DFT results

| crystal | space group | system | functional | remark | result |
|---|---|---|---|---|---|
| freestanding corundum-type Al2O3 (α phase, R-3c) nanosheet with (0001) faces and a thickness of 6 cation layers | - | indices defined for lattice constants 4.8, 4.8, 13.0 Å, nothing adsorbed | LDA on r²SCAN+rVV10 geometries | not checked against measurements | surface energy γ (mean of both faces) 2.03 J/m^2; energy relative to the bulk α (corundum, R-3c) phase 411.8 meV per cation; abs(E_vac(top face) − E_vac(bottom face)) 0.01 eV |
| breaking of the Si-C bond in a cluster model of SiC or SiCO, Si(OH)2F-CH2SiH3, by H2O in the aqueous phase | - | 3 additional explicit water molecules, pure water, associative mechanism | LC-ωPBE-D3(BJ)/SMD//B3LYP-D4 | this method missed its lab check | Gibbs energy of activation at 25 °C taken as the largest increase from the reactants or any preceding minimum 171.5 kJ mol⁻¹; log10 of the pseudo-first-order Eyring rate constant per bond in s⁻¹ at 25 °C in pure water -17.3 |
| reaction SiFI* → SiI* + F* on Si-terminated ZrSi2(021) (axes c < a < b) | - | - | r²SCAN+rVV10//rev-vdW-DF2 | not checked against measurements | reaction energy for separately adsorbed reactants and products -0.40 eV |
| silver subfluoride (Ag2F) | - | r²SCAN geometry | PBEsol + Boltzmann transport with a constant mean free path | not checked against measurements | three-axis average of the transverse orbital MR at a field-mean free path product of 100 T nm 0.14 %; three-axis average of the transverse orbital MR at a field-mean free path product of 1000 T nm 10 %; longitudinal orbital magnetoresistance Δρ/ρ at Bℓ = 100 T nm, averaged over three axes 0.034 %; longitudinal orbital magnetoresistance Δρ/ρ at Bℓ = 1000 T nm, averaged over three axes 2.7 % |
| ZnO | - | N_O, M_tot = 2 μ_B at q = +1, M_tot = 1 μ_B at q = 0 | r²SCAN + one-dimensional multiphonon theory with HSE06 coupling | one charge is never the lowest (negative U); one charge would lose its carrier to a band; from an extrapolated curve; other routes probably dominate; depends on where the coupling is taken; such values missed their lab check badly, and real capture can be far faster | σn(T = 300 K) for direct multiphonon capture of an electron at a defect of charge +1 3.8e-22 cm² |
| CuAl2 | I4/mcm | pair of hydrogen and nitrogen interstitials, θ phase, 96-site supercell, H–N distance 2.94 Å, no common host neighbours, H coordinated by 2 Al and N by 4 Al | r2SCAN | not checked against measurements | Eb (positive if bound) 0.134 eV |
| InTaSe2 | P-6m2 | - | r²SCAN + Boltzmann transport with electron-phonon scattering | this method missed its lab check; the lattice has imaginary phonons at 295 K in one or more functionals; the phonons aren't converged | ρph along the a axis at 295 K 99.5 μΩ·cm; phonon-limited electrical resistivity along c at 295 K 81.3 μΩ·cm; resistivity due to phonon scattering at T = 295 K (1/σ_avg, with σ averaged over directions) 92.6 μΩ·cm; phonon-limited electron mean free path at 295 K, calculated as ρλ divided by the phonon-limited resistivity 2.71 nm |
| Td-NbIrTe4 | Pmn21 | r2SCAN structure, axes a < b < c | r2SCAN | without dispersion, so weakly bound layers or chains may lie too far apart; its Fermi surface is small, so slight doping could change this greatly | ballistic-limit conductance per cross-sectional area, current crossing the (111) plane 0.0664 ×10¹⁵ S/m² |
| Cu(111) (clean surface) | - | ordered monolayer of the alkyne C12H5F17 (R-C≡CH → RCC* + ½ H2, R = 1H,1H,2H,2H-perfluorodecyl), molecules packed at 3.64 per nm², 2 to a cell | optB88-vdW on rev-vdW-DF2 geometries | this kind of calculation missed its lab check; such changes were mostly too negative; noisy by about 0.05 eV | Φ_coated − Φ_uncoated -0.06 eV |
| C54 TiSi2 | Fddd | Ru on Ti's site next to a vacancy of Ti, in the lowest form on its migration path | PBEsol | a rival form or path lies close; not checked against measurements | minimum principal component of the elastic dipole tensor (positive = expansive) -12.3 eV; median of the three elastic dipole tensor eigenvalues (positive when the crystal tends to expand) -9.0 eV; highest principal component of the elastic dipole tensor, P_max (positive for expansion of the host) -5.5 eV |
| dissociative electron capture by gaseous TiClBr2 to give TiClBr + Br⁻ | - | - | PBE0-D3(BJ)//ωB97X-D3(BJ) | not checked against measurements | thermochemical threshold at 0 K 0.52 eV |
| Al | Fm-3m | cleavage along a (111) plane decorated with He interstitials, helium sheet concentration 3.63/nm², equivalent to 1 in every 4 primitive planar cells, neutral supercell, split at an interlayer distance of 2.30 Å and then relaxed, He on the exposed face | r2SCAN | the height means little; the guest has left the surface | He height above the topmost host atom 5.26 Å |
| B-precovered Mo(110) (23.2 B per nm²) with adsorbed BCl | - | surface cell area 1.12 nm² | optB88-vdW//rev-vdW-DF2 | the same calculation in rev-vdW-DF2 missed its lab check on clean surfaces | formation energy (gas-phase references: BH3, HCl, H2) -2.41 eV; adsorption energy relative to that on the clean surface (positive = destabilized) -0.09 eV |
| clean Si(001)-2×1, strained by +3.0% in its plane | - | reaction Si2H6(g) → SiH3* + SiH3* (dissociative adsorption; the two halves go to facing atoms of two dimer rows) at whichever two nearby dimer atoms give the lowest path (bare Si and bare Si), 2.51 nm² cell | RPBE//r²SCAN+rVV10 | r2SCAN+rVV10 missed its lab check on barriers; a bare dimer is flat rather than buckled in some state; a barrierless path may exist; a spin crossing wasn't calculated; on this stretched face a flat dimer may be lower | ΔE‡ (from the adsorbed state) 0.68 eV; ETS − E(separated reactants) 0.81 eV; activation energy for the back reaction 2.38 eV; overall energy barrier (largest rise from any state to a later one) 0.81 eV |
| amorphous In-Ga-Zn oxide (In:Ga:Zn = 1:3:6) | - | Zn atom (bonded to 4 O; 3.44 Å from the defect) at an O vacancy (charge 0; the missing O was bonded to 1 Ga and 3 Zn; nearest metals Ga at 1.6 Å, Zn at 1.6 Å, Zn at 1.9 Å, Zn at 2.5 Å and Zn at 3.3 Å) | r2SCAN | such values missed their lab check; a learned potential made the glass | ⁶⁷Zn quadrupole coupling constant (C_Q) 47.7 MHz; electric field gradient asymmetry parameter 0.34 |
| pair of neutral Mo and Tc atoms in vacuum | - | lowest-energy electronic solution found, vs. two non-interacting atoms | scalar-relativistic MP2 | not checked against measurements; far from CCSD(T), as second order isn't enough | E_int at R = 1.4 Å 13.23 eV; E_int at R = 1.5 Å 2.487 eV; E_int at R = 2 Å -7.232 eV |
| 4H-SiC | - | O_C-V_Si complex, 4H polytype, charge -1, spin 1/2, on the hexagonal site of C and the quasi-cubic site of Si, about C1 symmetry, nucleus: C with 3 Si at 1.78 to 1.79 Å, 3.37 Å from the atom with the most spin | PBEsol on HSE06 geometries | - | carbon-13 contact hyperfine coupling 27.9 MHz; ¹³C anisotropic hyperfine parameter b (A∥ = a + 2b) 12.5 MHz; net spin within the atom's Voronoi cell 0.145 electrons |
| Ti-doped wurtzite Al0.75Sc0.25N with Ti on 18.8% of cation sites and charge-compensating vacancies on 6.25% of cation sites | - | zero pressure, one Al24Sc12Ti9N48 SQS | HSE06 | the same calculation in r2SCAN+rVV10 missed its lab check | electromechanical coupling factor kt² 34.0 % |
| MgO | - | F_O, defect charge of +1 | r2SCAN | such values missed their lab check | O 1s binding-energy shift from the defect-free crystal in the initial-state approximation (average of 9 atoms 2.9 Å from the defect center) 0.49 eV |
| monolayer MoSe2 on monolayer WSe2 at 0° twist with AbA BcB stacking | - | site letters run upward, anions uppercase, layers constrained to equal in-plane lattice constants, doped between two symmetric gate electrodes, Fermi statistics at 300 K, nuclei fixed | rev-vdW-DF2 with spin-orbit coupling | not checked against measurements; rough if the carriers fill a light pocket | μ − E_VBM at an areal hole density of 3×10¹³ cm⁻² -80 meV; μ − E_VBM at an areal hole density of 1×10¹³ cm⁻² -41 meV; μ − E_VBM at an areal hole density of 0.3×10¹³ cm⁻² 1 meV; Fermi-level offset EF − Ec at an n-type sheet carrier concentration of 0.3×10¹³ cm⁻² -50 meV; Fermi-level offset EF − Ec at an n-type sheet carrier concentration of 1×10¹³ cm⁻² -15 meV; Fermi-level offset EF − Ec at an n-type sheet carrier concentration of 3×10¹³ cm⁻² 25 meV |
| gaseous MoCpMe2 | - | name: (cyclopentadienyl)dimethylmolybdenum | ωB97M-V//ωB97X-D3(BJ) | a ground state's spin is unsure | Mo 4d component of the MO hosting the attached electron after geometry relaxation of the anion 75 %; Mo 5s component of the MO hosting the attached electron after geometry relaxation of the anion 13 %; C 2p component of the MO hosting the attached electron after geometry relaxation of the anion 10 %; √⟨r²⟩ of the excess-electron orbital at the anion's equilibrium structure 1.6 Å |
| B solute at the bcc W Σ7 (321)[-111] STGB | - | at interstitial sites, 2.66 atoms nm⁻² of solute | PBEsol + spin-orbit coupling + Landauer transport | the same calculation in r2SCAN missed its lab check on pure metals' clean boundaries; the solute changed the boundary's structure; may not be converged | increase in resistance-area product over the clean boundary 0.19 fΩ m²; specific resistance 1.47 fΩ m²; mean electron reflectivity 53.3 %; Landauer conductance per unit cross-sectional area 0.3626 ×10¹⁵ S/m² |
| Ce-alloyed polar Pca2₁ Hf0.5Zr0.5O2 with Ce on 6.25% of cation sites | - | (001) film, -1% biaxial strain, Hf15Zr15Ce2O64 SQS cell, homogeneous polarization switching via Pbcm with O crossing the cation planes | r²SCAN+rVV10 | - | cell volume per cation at the saddle point 33.00 Å^3; calculated Eg (at the transition state) 2.34 eV |
| formation of trigonal-bipyramidal [SnF2(OH)3]⁻(aq) from octahedral [SnF2(OH)3(H2O)]⁻(aq) (both singlets) | - | mass-balanced with liquid-phase water | LC-ωPBE-D3(BJ)/SMD//B3LYP-D4 with no outer waters | not checked against measurements | standard-state Gibbs free energy change (25 °C) -3.4 kJ mol⁻¹ |